Simulation summary

We ran optB86b-vdW on Na₂AcYSe₄ (P2/m, no. 10) and found that its calculated band gap is 2.0 eV.

When LiYS₂ (R3m, no. 160) is calculated with DD-RSH-CAM, the calculated band gap is 3.4 eV.

We ran LDA on IrPSe (P213) and found that its electron effective mass is 0.52 m_e.

When AgNCO (P21/m) is calculated with LDA, the calculated band gap is 3.1 eV.

We ran PBEsol on LuAuSSe (R3̄m, no. 166) and found that its calculated band gap is 0.7 eV.

We ran WC on Mg₄LaZn (P4/mmm, no. 123) and found that its lowest optical phonon at the zone centre (negative if imaginary) is 65.11 cm⁻¹.

When Ga₂PBi (P3m1, no. 156) is calculated with r2SCAN, the density is 6.117 g/cm³, the mean distance to the nearest neighbour is 2.468 Å, the lattice constant a is 4.150 Å, the lattice constant c is 6.905 Å and the mean distance from the Bi site to its 4 nearest neighbours is 2.669 Å.

When CaTlInBr2Cl2 (Cm) is calculated with r²SCAN+rVV10+SOC, the volume is 31 Å³/atom.

We ran PBEsol+D3(BJ) on Ga₃Al₃B₂P₈ (R3m, no. 160) (remark: doubtful) and found that its electron effective mass is 0.30 m_e.

We ran r2SCAN on W₂Mo₄RuRh (Pmmm, no. 47) and found that its density of states within about 0.2 eV of the Fermi level is 1.044 states/eV per atom.

We ran HSE06 on Sn₂SiGe₃ (Cm, no. 8) and found that its transverse speed of sound in a polycrystal is 2.945 km/s and its elastic Debye temperature is 326.9 K.

When copper(III) fluoride (CuF₃) (R3̄c, no. 167) ((101̄0)-plane biaxial strain: +2.4%) is calculated with WC, the lowest optical phonon at the zone centre (negative if imaginary) is 135.2 cm⁻¹.